DFT results

Within r²SCAN, rhombohedral O$_6$RhSr$_3$Yb (space group R$\bar{3}$c, No. 167) is found to have an electric field gradient V$_{zz}$ at O of 8.02 ×10²¹ V/m², an asymmetry parameter of the electric field gradient at O of 0.11, a magnitude of e²qQ/h at the O site of 4.96 MHz and a position of the highest-frequency peak in the oxygen NQR spectrum of 1.48 MHz.
Within r2SCAN shifted to the HSE06 gap, BaZn2H6 (space group C2/m) is found to have a n(589 nm) at 14° from c of 2.07, a RI at 589 nm (vibration direction 22° from a) of 2.13 and a n$_b$(589 nm) of 2.17.
tetragonal Ba$_2$Cu$_4$Sb$_3$Sn (space group P$\bar{4}$m2, No. 115) was studied in r²SCAN, where its ω$_p$ equals 2.85 eV, its Fermi velocity v$_F$ (rms) equals 4.73 ×10⁵ m/s, its λ × ρ$_0$ equals 30.5 ×10⁻¹⁶ Ω m², its lowest free-carrier plasma energy equals 2.09 eV, its largest intraband plasma frequency equals 3.17 eV and its ρλ product along the best axis equals 25.0 ×10⁻¹⁶ Ω m².
rhombohedral Ca$_2$Pd$_{15}$Sr$_2$ (space group R$\bar{3}$m, No. 166) was studied in r²SCAN, where its ρλ along the worst axis equals 19.3 ×10⁻¹⁶ Ω m².
Within r²SCAN, monoclinic C$_4$Nb$_3$Sc$_2$ (space group C2/m, No. 12) is found to have a NN Nb–C separation of 2.12 Å and a NN Sc–C separation of 2.24 Å.
hexagonal Au$_2$PuZn$_3$ (space group P6/mmm, No. 191) was studied in r²SCAN, where its NN Au–Zn separation equals 2.69 Å and its NN Pu–Au separation equals 3.13 Å.
rhombohedral ordered Cd$_{0.5}$Zn$_{0.5}$Te$_{0.5}$Se$_{0.5}$ (space group R3m, No. 160) was studied in r2SCAN+rVV10, where its electron effective mass equals 0.12 m_e.
Within r²SCAN, tetragonal Cu$_3$Ge$_4$La$_2$Mg (space group P$\bar{4}$m2, No. 115) is found to have an ε$_2$^inter(3 eV) of 15 and an ε$_2$^inter(5 eV) of 8.0.
Within r2SCAN shifted to the HSE06 gap, trigonal CdF$_6$GaLi (space group P$\bar{3}$1c, No. 163) is found to have a RI at 589 nm (polarization ⊥ c) of 1.49 and a c-axis refractive index at 589 nm of 1.48.
Within r²SCAN, cubic Be$_{13}$Zr (space group Fm$\bar{3}$c, No. 226) is found to have an absorption cross section per particle volume (C$_{abs}$/V) for a small sphere immersed in water, 400 to 700 nm of 12 μm²/μm³ and an absorption cross section per particle volume (C$_{abs}$/V) for a small sphere immersed in water, 700 to 1350 nm of 8.7 μm²/μm³.
Ti2Fe2RhPtGa2 (space group P-4m2) was studied in r²SCAN, where its magnetic moment per atom equals 0.00 μB per atom.
Sc8GeP3Se4 (space group R-3m) was studied in r²SCAN, where its absorption cross section per particle volume (C$_{abs}$/V) for a small sphere immersed in water, 400 to 700 nm equals 14 μm²/μm³ and its absorption cross section per particle volume (C$_{abs}$/V) for a small sphere immersed in water, 700 to 1350 nm equals 11 μm²/μm³.
tetragonal InPdPt$_2$ (space group P4/mmm, No. 123) was studied in r²SCAN (remark: metallic, and in good metals electrons carry most of the heat), where its electronic heat conductivity λ$_e$ at 300 K by the Wiedemann–Franz–Lorenz law equals 38 W/(m·K), its B/G equals 3.57, its longitudinal sound velocity v$_L$ equals 4.16 km/s, its speed of sound (transverse waves) equals 1.88 km/s, its average speed of sound equals 2.12 km/s, its T$_D$ equals 250 K and its κ$_{min}$ equals 0.69 W/(m·K).
monoclinic Cu$_6$La$_{12}$O$_{25}$ (space group C2, No. 5) was studied in r²SCAN, where its distance to the convex hull equals 40 meV per atom, its cohesive energy equals 6.08 eV/atom and its crystal density equals 7.10 g/cm3.
Within r2SCAN+rVV10, BaGeAs (space group P-6m2) is found to have a NN Ge–As separation of 2.65 Å and a NN Ba–Ge separation of 3.55 Å.
K6OCl4 (space group R-3c) was studied in r2SCAN+rVV10 shifted to the HSE06 gap, where its photon energy hν at the 1 per micron onset of direct absorption equals 3.35 eV, its calculated onset energy in excess of the band gap E$_g$ equals 0.13 eV, its photon energy hν at the 10 per micron onset of direct absorption equals 6.12 eV, its α$_{direct}$ at λ = 589 nm equals 0.00 per μm and its ideal solar conversion efficiency of a 0.5 micron thick PV cell without phonon-assisted absorption equals 1.7 %.
Within HSE06, CsErCdSe3 (space group Cmcm) (remark: 4f levels left out) is found to have a calculated VBM–CBM gap of 3.14 eV.
tetragonal Bi$_2$RhSr (space group P4/nmm, No. 129) was studied in r2SCAN+rVV10, where its hyperbolic bandwidth equals 0.61 eV and its average interband dielectric loss factor ε″ over the 800–2500 nm band equals 19.
Within r2SCAN+rVV10, monoclinic BaCuScTe$_3$ (space group P2$_1$/m, No. 11) is found to have a distance to the convex hull of 19 meV per atom, a cohesive energy of 4.36 eV/atom, a crystal density of 5.76 g/cm3 and a formation energy with SOC of -1.341 eV/atom.
monoclinic Br$_7$RbSr$_3$ (space group C2/m, No. 12) was studied in r2SCAN+rVV10, where its distance to the convex hull equals 58 meV per atom, its cohesive energy equals 3.86 eV/atom and its crystal density equals 3.93 g/cm3.
tetragonal Al$_2$AuCuTe$_4$ (space group I$\bar{4}$, No. 82) was studied in r2SCAN+rVV10, where its B/G equals 2.52, its longitudinal sound velocity v$_L$ equals 3.85 km/s, its speed of sound (transverse waves) equals 1.96 km/s, its average speed of sound equals 2.20 km/s, its T$_D$ equals 215 K and its κ$_{min}$ equals 0.47 W/(m·K).
trigonal ordered Cs$_{0.5}$Na$_{0.5}$OsO$_4$ (space group P$\bar{3}$m1, No. 164) was studied in r²SCAN, where its volume equals 21.2 Å³/atom.
CaAl2Si2O8 (space group P-1) was studied in r²SCAN, where its ⟨V$_{Bader}$⟩(Ca) equals 13.1 Å³, its ⟨V$_{Bader}$⟩(Al) equals 3.5 Å³, its ⟨V$_{Bader}$⟩(Si) equals 2.7 Å³ and its ⟨V$_{Bader}$⟩(O) equals 18.1 Å³.
monoclinic Au$_2$Ca$_3$Pd$_2$ (space group C2/m, No. 12) was studied in r²SCAN, where its unscreened intraband plasma energy equals 4.72 eV, its smallest principal Drude plasma energy ħω_p equals 4.12 eV, its energy of the lowest plasmon mode equals 8.70 eV, its −Re(ε)/Im(ε) at a wavelength of 633 nm equals 0.86, its total solar absorptance of an opaque surface equals 40 % and its daylight transmittance of a 10 nm film equals 51 %.